First-principles data

[DFT-PBEsol] SbVO₄ (space group C2, no. 5) (remark: doubtful: two programs disagree under PBEsol): static dielectric constant κ = 17.6
[SevenNet-l3i5 (machine-learned potential)] TiMnAu₄ (space group C2/m, no. 12): cell volume per atom = 17.3 Å³/atom
[DFT-HSE06] AgZn3InTe5 (space group P1): computed band-gap energy = 1.69 eV
[DFT-PBEsol] Li₂Cd₂PAs (space group R3m, no. 160) (remark: doubtful: the gap is so narrow that the bands may be inverted): electron effective mass m* = 0.03 m0
[PET-OMAD-S+D3(BJ) (machine-learned potential)] MgHgGe₂As₃P (space group P1, no. 1): bulk modulus = 64 GPa
[DFT-PBEsol] FeB-type MnB (space group Pnma), -2% biaxial strain in the (100) plane: density of states within about 0.2 eV of the Fermi energy = 0.703 states/eV per atom, spin polarisation near the Fermi level = 33.03 %, maximum site-projected spin moment = 1.698 Bohr magnetons, strain energy per atom = 11.63 meV atom⁻¹, average in-plane normal stress (+ tensile, − compressive) = -11.23 GPa
[CHGNet 0.3.0 (machine-learned potential)] BaNi2P2 (space group I4/mmm), +2.4% biaxial strain in the (001) plane (remark: without LO-TO splitting): highest Γ-point phonon frequency = 254 cm-1
[WC] Hf₃Zn₂In (space group P4/mmm, no. 123), +1% strain along the [001] axis, no transverse cell relaxation: computed band-gap energy = 0.00 eV
[DFT-r2SCAN] CdTiN₂ (space group R-3m, no. 166): calculated density = 6.899 g/cc, mean NN distance = 2.178 Å, a-axis lattice constant = 3.114 Å, cell parameter along the c axis = 16.19 Å, ⟨d⟩ from the Ti site to its 6 NNs = 2.099 Å
[MACE-MPA-0+D3(BJ) (machine-learned potential)] SnPb₅SiO₈ (space group Imm2, no. 44): formation energy = -1.67 eV atom⁻¹
[DFT-HSE06] Ag2ZnSiS2Se2 (space group Fmm2): formation energy = -0.52 eV atom⁻¹
[PET-OMAD-S+D3(BJ) (machine-learned potential)] Al₇P₂As₃Sb₂ (space group R3m, no. 160): Voigt–Reuss–Hill shear modulus = 32.86 GPa, aggregate Young's modulus Y (VRH) = 85.15 GPa, elastic stiffness c11 = 116.6 GPa, elastic stiffness c12 = 47.81 GPa, elastic stiffness c13 = 40.37 GPa, elastic stiffness c33 = 135.2 GPa
[DFT-PBEsol] Nb₄CuAl (space group I422, no. 97): cell volume per atom = 16.3 Å³/atom
[DFT-PBEsol] NaCl-type CaSe: bulk modulus = 52 GPa [measured: bulk modulus 51 GPa]
[DFT-PBEsol] chalcopyrite AgAlTe₂, biaxial ε∥ = -1.6%, (110) plane (remark: without LO-TO splitting): highest Γ-point phonon frequency = 316 cm-1
[DFT-PBEsol] Sc₄GaPS₂ (space group P2/m, no. 10): Debye temperature derived from elastic moduli = 461.5 K
[DFT-r2SCAN] Ga3B2As4Sb (space group Imm2): cell volume per atom = 19.9 Å³/atom
[DFT-PBEsol] Hf₄ZnAlO₂ (space group P-6m2, no. 187) (remark: doubtful: it relaxed to a cell whose proportions differ from the given one's by over 8%): softest optical mode frequency at q = 0 (negative if unstable) = 46.49 cm-1
[DFT-PBEsol] SrMgS₂O₈ (space group R-3, no. 148), biaxial ε∥ = -1.5%, (0001) plane: softest optical mode frequency at q = 0 (negative if unstable) = 93.02 cm-1
[PET-OMat-S (machine-learned potential)] LuScV₂O₈ (space group I-4, no. 82): cell volume per atom = 11.2 Å³/atom
[DFT-r2SCAN] NbRh₂Zn (space group I4/mmm, no. 139): calculated density = 10.38 g/cc, mean NN distance = 2.687 Å, a-axis lattice constant = 4.080 Å, cell parameter along the c axis = 6.997 Å, ⟨d⟩ from the Nb site to its 12 NNs = 2.753 Å
[WC] C49 ZrSi₂, uniaxially strained by -3% along [100]: density of states within about 0.2 eV of the Fermi energy = 0.237 states/eV per atom
[DFT-r2SCAN] CuInSTe (space group I2₁2₁2₁, no. 24): formation energy = -0.46 eV atom⁻¹
[HISS] B2 CoAl (space group Pm-3m, no. 221), [110], [001] shear strain component = +2.4% (remark: without LO-TO splitting): highest Γ-point phonon frequency = 371 cm-1